Simulation summary

amorphous In-Ga-Zn-O (In:Ga:Zn = 1:2:1), In atom (bonded to 6 O at 2.05 to 2.39 Å), no defects, quench #3 by r²SCAN with semicore states (remark: such values missed their lab check, which had only other elements; a learned potential made the glass) → quadrupole coupling C_Q of ¹¹⁵In -295 MHz
amorphous In-Ga-Zn-O (In:Ga:Zn = 10:1:1), In atom (bonded to 7 O; to 6 O without the defect; 3.57 Å from the defect) at interstitial H (charge -1; as a hydroxyl; nearest metals Ga at 2.4 Å, In at 2.8 Å, In at 3.0 Å, In at 3.1 Å and In at 3.1 Å) by r2SCAN (remark: such values missed their lab check, which had only other elements; a learned potential made the glass; metals trap two of the electrons, and in HSE06 such forms are almost never as stable as charge +1; includes a lasting rearrangement of the glass; the sign means little, as η is near 1) → quadrupole coupling C_Q of ¹¹⁵In 152 MHz, field-gradient asymmetry η 0.95
a-InGaO (In:Ga = 1:2), In atom (neighbours O at 2.10, 2.14, 2.15 and 2.29 Å; H at 1.85 Å; nearest metal Ga at 3.08 Å; 1.85 Å from the defect) at an O vacancy holding one H (charge +1; as H on metal; the missing O was bonded to 2 In and 2 Ga; nearest metals Ga at 1.8 Å, Ga at 2.2 Å, In at 2.3 Å, In at 2.7 Å and Ga at 3.5 Å) by r2SCAN (remark: such values missed their lab check, which had only other elements; a learned potential made the glass; includes a lasting rearrangement of the glass) → quadrupole coupling C_Q of ¹¹⁵In 117 MHz, field-gradient asymmetry η 0.35
amorphous InGaZnO4 of low density (5.24 g/cm³), In atom (bonded to 5 O; 2.73 Å from the defect) at interstitial H (charge +1; as a hydroxyl; nearest metals In at 2.6 Å, In at 2.7 Å, In at 2.7 Å, Zn at 2.7 Å and Zn at 3.6 Å) by HSE06 on r²SCAN geometries (remark: such values missed their lab check, which had only other elements; a learned potential made the glass) → quadrupole coupling C_Q of ¹¹⁵In 212 MHz
amorphous In-Ga-Zn-O (In:Ga:Zn = 5:1:6), In atom (bonded to 6 O at 2.10 to 2.55 Å), no defects, quench #1 by LAK on r²SCAN geometries (remark: such values missed their lab check, which had only other elements; a learned potential made the glass) → quadrupole coupling C_Q of ¹¹⁵In -234 MHz
a-InZnO (In:Zn = 1:1), In atom (bonded to 6 O at 2.09 to 2.52 Å), no defects, quench #2 by LAK on r²SCAN geometries (remark: such values missed their lab check, which had only other elements; a learned potential made the glass) → quadrupole coupling C_Q of ¹¹⁵In -223 MHz
amorphous In-Ga-Zn-O (In:Ga:Zn = 2:2:1), In atom (bonded to 6 O; 2.71 Å from the defect) at interstitial H (charge -1; as H on metal; nearest metals Ga at 1.8 Å, In at 2.0 Å, In at 2.7 Å, In at 3.0 Å and Ga at 3.0 Å) by LAK on r²SCAN geometries (remark: such values missed their lab check, which had only other elements; a learned potential made the glass; usually not the lowest form at this charge) → quadrupole coupling C_Q of ¹¹⁵In 173 MHz
a-InGaO (In:Ga = 1:5), In atom (bonded to 6 O; 2.48 Å from the defect) at interstitial H (charge +1; as a hydroxyl; nearest metals Ga at 2.4 Å, Ga at 2.5 Å, In at 2.5 Å, Ga at 2.8 Å and Ga at 2.9 Å) by r2SCAN (remark: such values missed their lab check, which had only other elements; a learned potential made the glass) → quadrupole coupling C_Q of ¹¹⁵In -160 MHz, field-gradient asymmetry η 0.57
amorphous In-Ga-Zn oxide (In:Ga:Zn = 3:1:2), In atom (with a share of the trapped electrons; neighbours O at 2.11, 2.22, 2.23 and 2.41 Å; nearest metal In at 2.84 Å; 5.45 Å from the defect) at interstitial H (charge -1; as a hydroxyl; nearest metals Ga at 2.4 Å, In at 2.6 Å, Zn at 2.7 Å, In at 2.7 Å and In at 2.9 Å) by r2SCAN (remark: such values missed their lab check, which had only other elements; a learned potential made the glass; metals trap two of the electrons, and in HSE06 such forms are almost never as stable as charge +1; includes a lasting rearrangement of the glass) → quadrupole coupling C_Q of ¹¹⁵In -328 MHz, field-gradient asymmetry η 0.31
amorphous In-Ga-Zn-O (In:Ga:Zn = 3:2:1), In atom (bonded to 5 O; 3.47 Å from the defect) at interstitial H (charge -1; as H on metal; nearest metals In at 1.9 Å, In at 1.9 Å, Zn at 2.7 Å, In at 3.2 Å and In at 3.3 Å) by r2SCAN (remark: such values missed their lab check, which had only other elements; a learned potential made the glass; usually not the lowest form at this charge) → quadrupole coupling C_Q of ¹¹⁵In -314 MHz, field-gradient asymmetry η 0.20
a-InZnO (In:Zn = 2:1), In atom (bonded to 5 O; 3.89 Å from the defect) at an O vacancy holding one H (charge +1; as H on metal; the missing O was bonded to 3 In and 1 Zn; nearest metals Zn at 1.8 Å, In at 2.1 Å, In at 2.3 Å, In at 2.6 Å and In at 3.4 Å) by LAK on r²SCAN geometries (remark: such values missed their lab check, which had only other elements; a learned potential made the glass) → quadrupole coupling C_Q of ¹¹⁵In -180 MHz
a-InZnO (In:Zn = 1:3), In atom (bonded to 6 O; 3.55 Å from the defect) at an O vacancy holding one H (charge +1; as H on metal; the missing O was bonded to 1 In and 3 Zn; nearest metals Zn at 1.9 Å, Zn at 1.9 Å, Zn at 2.5 Å, In at 2.7 Å and In at 3.3 Å) by r2SCAN (remark: such values missed their lab check, which had only other elements; a learned potential made the glass; the structure isn't a minimum in HSE06) → quadrupole coupling C_Q of ¹¹⁵In 92 MHz, field-gradient asymmetry η 0.79
amorphous In-Ga-Zn oxide (In:Ga:Zn = 3:1:1), In atom (bonded to 5 O; to 6 O without the defect; 2.63 Å from the defect) at an O vacancy (charge +2; the missing O was bonded to 3 In; nearest metals In at 2.6 Å, In at 2.6 Å, In at 2.7 Å, In at 3.1 Å and In at 3.5 Å) by r2SCAN (remark: such values missed their lab check, which had only other elements; a learned potential made the glass) → quadrupole coupling C_Q of ¹¹⁵In 135 MHz, field-gradient asymmetry η 0.51
a-InGaO (In:Ga = 1:1), In atom (bonded to 6 O; 3.41 Å from the defect) at interstitial H (charge +1; as a hydroxyl; nearest metals Ga at 2.5 Å, Ga at 2.7 Å, In at 2.7 Å, In at 2.7 Å and Ga at 2.8 Å) by r2SCAN (remark: such values missed their lab check, which had only other elements; a learned potential made the glass) → quadrupole coupling C_Q of ¹¹⁵In 72 MHz, field-gradient asymmetry η 0.39
amorphous In-Ga-Zn-O (In:Ga:Zn = 1:1:2), In atom (bonded to 6 O; 3.34 Å from the defect) at interstitial H (charge -1; as H on metal; nearest metals Ga at 1.6 Å, Zn at 1.9 Å, Zn at 2.3 Å, In at 3.0 Å and Zn at 3.2 Å) by HSE06 on r²SCAN geometries (remark: such values missed their lab check, which had only other elements; a learned potential made the glass; usually not the lowest form at this charge; includes a lasting rearrangement of the glass) → quadrupole coupling C_Q of ¹¹⁵In -264 MHz
amorphous In-Ga oxide (In:Ga = 3:1), In atom (bonded to 6 O; 2.96 Å from the defect) at interstitial H (charge +1; as a hydroxyl; nearest metals Ga at 2.3 Å, In at 2.6 Å, In at 2.8 Å, In at 3.0 Å and In at 3.0 Å) by LAK on r²SCAN geometries (remark: such values missed their lab check, which had only other elements; a learned potential made the glass) → quadrupole coupling C_Q of ¹¹⁵In 258 MHz